Simulation summary

r2SCAN+DMFT on the frontier bands at 600 K run on monoclinic CaCrO₆SrTi in Pc, bands: r2scan, kelvin: 600 finished: instantaneous local moment along one axis by DMFT on the frontier bands = 1.98 μB
r2SCAN+DMFT on the frontier bands at 600 K run on cubic BaO₃V finished: instantaneous local moment along one axis by DMFT on the frontier bands = 1.01 μB